| formula | symmetry | system | theory | remark | result |
|---|---|---|---|---|---|
| Pt5S8Se2 | P-3m1 | +2% uniaxial strain along [1-100] | r2SCAN+D3(BJ) | - | energy relative to the unstrained cell 3.728 meV/atom; uniaxial stress, positive in tension 3.188 GPa |
| Cu$_2$C$_3$S$_3$ | No. 2 | external pressure of 3 GPa | r2SCAN meta-GGA | - | density of states within about 0.4 eV of the Fermi level 0.198 states/eV per atom |
| Ti$_2$PtSiGe | No. 87 | - | HSE06 hybrid DFT | - | density of states within about 0.4 eV of the Fermi level 0.431 states/eV per atom |
| double perovskite Sr$_2$CoNbO$_6$ | No. 225 | - | MGGAC | doubtful | electron effective mass 0.55 electron masses |
| Mn2Ir2Co2GaSi | P-4m2 | -0.75% biaxial strain in the (001) plane | r2SCAN meta-GGA | - | magnetic moment 1.14 μB per atom |
| Pt$_2$AgIn$_4$ | No. 166 | - | DFT (PBEsol) | - | theoretical band gap 0.00 eV |
| Rh$_3$Ni$_7$ | No. 12 | - | mBEEF | - | magnetic moment 0.83 μB per atom |
| GeSi7 | Cm | +1.6% biaxial strain in the (010) plane, other dimensions held | r2SCAN meta-GGA | - | mean distance to the nearest neighbour 2.381 Å; shortest distance from Ge to its first shell of neighbours 2.406 Å; longest distance from Ge to its first shell of neighbours 2.433 Å |
| UCu$_2$P$_2$O$_{10}$ | No. 12 | - | HISS | - | magnetic moment 0.00 μB per atom |
| Ge$_3$Ga$_2$Se$_3$Te$_3$ | No. 160 | - | r2SCAN+rVV10 | - | density of states within about 0.4 eV of the Fermi level 0.196 states/eV per atom |
| Ba$_2$FeIr$_4$Ge$_3$ | No. 115 | - | PET-OMat-S (machine-learned potential) | - | formation energy -0.36 eV per atom |
| V11Co | Immm | +1.2% uniaxial strain along [001] | HISS | - | density of states within about 0.4 eV of the Fermi level 0.939 states/eV per atom |